Computed values

| crystal | case | theory | remark | effective correlation energy U_eff at charge state +1 [eV] | effective correlation energy U_eff at charge state 0 [eV] |
|---|---|---|---|---|---|
| V_C near the polar-face nitrided SiO2–4H-SiC interface | 1.3 Å into the 4H-SiC from interface 1, the Si face, (0001), of 4H-SiC against nitrided SiO2, at a site bonded to 4 Si | hybrid DFT (HSE06) | one site in one model; the defect moves or rebonds away from this site; this method missed its lab check | 0.28 | 0.91 |